Calculated properties

Crystal	Space group	System	experiment	Theory	Result
rhombohedral LaYZnGaGeAsO2	R3m	-	-	r2SCAN+rVV10	density 6.09 g/cm³; cohesive energy 5.18 eV/atom
monoclinic magnesium mercury zinc antimonide Mg2HgZnSb4	P21	(100) surface	-	DFT (r2SCAN)	surface energy 0.41 J/m²
tetragonal rubidium tantalum nitride RbTaN2	I-42d	-	-	DFT (r2SCAN)	net magnetic moment 0.00 μB per atom
orthorhombic lanthanum nickel silicide La3Ni3Si7	Amm2	(102) surface, spin polarisation off	-	DFT (r2SCAN)	surface energy 1.37 J/m²
ice XI (H2O)	-	-	density = 0.92 g/cm³ (ice XI (orthorhombic))	optB86b-vdW	density 1.01 g/cm³; energy above competing phases -322 meV/atom
orthorhombic lithium manganese arsenide Li7Mn4As6	Pmm2	double counting: fixed, bands: r2scan, kelvin: 600, wavelength: 5000	-	r2SCAN+DMFT at 600 K with no U on the anions and a fixed double counting, paramagnetic, from the conductivity under 0.5 eV	plasma energy of the conductivity under 0.5 eV by DMFT 2.30 eV
rhombohedral Zr-Nb compound ZrNb7	R-3m	-	-	DFT (r2SCAN)	formation energy 0.05 eV per atom
monoclinic strontium holmium molybdenum oxide Sr2HoMoO6	P21/c	-	-	r2SCAN+U	formation energy -3.10 eV per atom
Ti5Cd4C3	R-3m	-	-	DFT (PBEsol)	resistivity at 300 K of a square wire 8 nm wide 21.1 μΩ cm
rhombohedral Sn4AsP3	R-3	-	-	r2SCAN+rVV10	formation energy -0.03 eV per atom
Tl2In4GeSe8	P4	-	-	a learned potential, harmonic, on a structure that the potential relaxed and DFT didn't	lowest optical phonon at Γ (negative if imaginary) by a learned potential 24 cm⁻¹; highest phonon at Γ without the LO shift by a learned potential 244 cm⁻¹; lowest phonon among the waves that double the cell (negative if imaginary) by a learned potential 9 cm⁻¹; most imaginary phonon (negative, or 0 if there is none) by a learned potential 0 cm⁻¹; top of the phonon spectrum by a learned potential 244 cm⁻¹; mean phonon frequency by a learned potential 116 cm⁻¹
PbFCl-type LaSF	-	-	density = 5.54 g/cm³ (tetragonal PbFCl type, 298 K, directly measured, not X-ray)	DFT (r2SCAN)	density 5.50 g/cm³; energy above competing phases -42 meV/atom; cohesive energy 6.05 eV/atom
triclinic mercury vanadium oxide HgVO3	P-1	-	-	DFT (r2SCAN)	density 6.74 g/cm³; energy above competing phases -35 meV/atom; cohesive energy 4.62 eV/atom
Sr4As2O	I4/mmm	-	-	r2SCANh	net magnetic moment 0.00 μB per atom
monoclinic yttrium scandium oxide Y2Sc3O7	C2/m	-	-	DFT (r2SCAN)	shear modulus 104 GPa; Young's modulus 263 GPa
tetragonal cadmium zinc telluride CdZnTe2	I-42d	-	-	G0W0 from r2SCAN, with spin-orbit coupling where it matters, at 300 K	density-of-states mass of the holes by G0W0 0.62 mₑ